First-principles data

With DFT-PBEsol, we obtain for MnTiMoCo in #99 a D_calc of 8.177 g/cm3, an avg. NN distance r_NN of 2.512 Å, a lattice parameter along the a axis of 2.991 Å, a lattice parameter c of 5.851 Å and an average Mn-site bond length (14 nearest neighbors) of 2.719 Å.

With rVV10, we obtain for C26H26Br2N2Te3 in #2 a volume of 11.2 Å³/atom.

Calculations on MgBeZn3Se5 in #44 with DFT-HSE06 yield a volume of 22.4 Å³/atom.

Calculations on Sn4PbAs2 in #1 with PET-OMat-S (machine-learned potential) yield a shear modulus (VRH average) of 8.42 GPa, a VRH-averaged elastic modulus E of 22.53 GPa, a Poisson's ratio from the Hill-averaged bulk and shear moduli of 0.337, a longitudinal sound speed in the polycrystalline material of 2.344 km s⁻¹, a transverse sound velocity v_t of the polycrystalline aggregate of 1.162 km s⁻¹ and a θ_D from elastic constants of 122.8 K.

Calculations on Cs2SnCl5Br in I4mm with r²SCAN+D3(BJ) yield an electron effective mass m* of 0.57 m_0.

Calculations on C9H3I2NO2S in C2/c with r²SCAN+D3(BJ) yield a harmonic average of the effective mass of holes over crystal directions of 3.887 m_0.

With DFT-HSE06, we obtain for YB6 in #221 a calculated band gap E_g of 0.00 eV.

Calculations on CsBrF6 in #166 (+3% [0001] uniaxial strain, lateral dimensions fixed) with DFT-r2SCAN (remark: doubtful) yield an electron effective mass m* of 1.95 m_0.